{"formula": "the gas-phase dissociation AlBr2I⁻ → AlBrI⁻ + Br", "xc": "ωB97M-V//ωB97X-D3(BJ)", "remark": "not checked against measurements", "dissociation energy (T = 0 K) [eV]": 2.99}
{"formula": "gas-phase dissociation MoO2(Me-amd)2⁺ → MoO2(Me-amd) + Me-amd⁺ (rearranged)", "case": "Me-amd: N,N'-dimethylacetamidinato", "xc": "ωB97M-V//ωB97X-D3(BJ)", "remark": "not checked against measurements", "dissociation energy (T = 0 K) [eV]": 3.54}
{"formula": "gas-phase dissociation MnMe(CO)⁻ → Mn(CO) + CH3⁻", "xc": "ωB97M-V//ωB97X-D3(BJ)", "remark": "not checked against measurements; spin-contaminated; a ligand is only loosely held, with no true bond", "dissociation energy (T = 0 K) [eV]": 2.65}
{"formula": "GaBr⁻ + F dissociation channel of isolated GaFBr⁻", "xc": "ωB97M-V//ωB97X-D3(BJ)", "remark": "not checked against measurements", "dissociation energy (T = 0 K) [eV]": 5.88}
{"formula": "gas-phase dissociation MoCl4(OEt)⁺ → MoCl4⁺ + OEt", "xc": "ωB97M-V//ωB97X-D3(BJ)", "remark": "not checked against measurements; far from the other functionals; a structure keeps a stray imaginary mode; the ion is at best metastable", "dissociation energy (T = 0 K) [eV]": 2.35}
{"formula": "gas-phase fragmentation [Co(CO)3(NO)]⁺ → [Co(CO)3]⁺ + NO", "xc": "ωB97M-V//ωB97X-D3(BJ)", "remark": "not checked against measurements; far from the other functionals; spin-contaminated", "dissociation energy (T = 0 K) [eV]": 0.88}
{"formula": "gas-phase dissociation TeCl(NHMe)⁺ → Te(NHMe) + Cl⁺", "xc": "ωB97M-V//ωB97X-D3(BJ)", "remark": "not checked against measurements", "dissociation energy (T = 0 K) [eV]": 7.62}
{"formula": "the gas-phase dissociation Hf(OiPr)3⁺ → Hf(OiPr)2 + OiPr⁺ (rearranged)", "xc": "ωB97M-V//ωB97X-D3(BJ)", "remark": "not checked against measurements", "dissociation energy (T = 0 K) [eV]": 4.73}
{"formula": "reaction GaCl(NH2)⁺(g) → Ga(NH2)⁺(g) + Cl(g)", "xc": "ωB97M-V//ωB97X-D3(BJ)", "remark": "not checked against measurements", "dissociation energy (T = 0 K) [eV]": 3.46}
{"formula": "gas-phase dissociation Zn(OtBu)2⁺ → Zn(OtBu) + OtBu⁺ (rearranged)", "xc": "ωB97M-V//ωB97X-D3(BJ)", "remark": "not checked against measurements", "dissociation energy (T = 0 K) [eV]": 0.61}
{"formula": "reaction MoH6⁺(g, rearranged) → MoH5(g) + H⁺(g)", "xc": "ωB97M-V//ωB97X-D3(BJ)", "remark": "not checked against measurements", "dissociation energy (T = 0 K) [eV]": 8.61}
{"formula": "gas-phase dissociation Ir(acac)(C2H4)⁺ → Ir(acac)⁺ + C2H4", "case": "acac: acetylacetonato", "xc": "ωB97M-V//ωB97X-D3(BJ)", "remark": "not checked against measurements", "dissociation energy (T = 0 K) [eV]": 2.42}
{"formula": "gas-phase dissociation In(OAc)2⁺ → In(OAc) + OAc⁺ (rearranged)", "xc": "ωB97M-V//ωB97X-D3(BJ)", "remark": "not checked against measurements", "dissociation energy (T = 0 K) [eV]": 2.91}
{"formula": "GaH(OH2)⁻(g, loosely bound complex) → Ga(OH2)(g) + H⁻(g)", "xc": "ωB97M-V//ωB97X-D3(BJ)", "remark": "not checked against measurements", "dissociation energy (T = 0 K) [eV]": 2.32}
{"formula": "reaction IO2⁺(g) → IO⁺(g) + O(g)", "xc": "ωB97M-V//ωB97X-D3(BJ)", "remark": "not checked against measurements; spin-contaminated", "dissociation energy (T = 0 K) [eV]": 1.99}
{"formula": "gas-phase dissociation Zn(OtBu)⁺ → Zn + OtBu⁺ (rearranged)", "xc": "ωB97M-V//ωB97X-D3(BJ)", "remark": "not checked against measurements; unsure, as CCSD(T) disagrees; the ion is at best metastable", "dissociation energy (T = 0 K) [eV]": -0.97}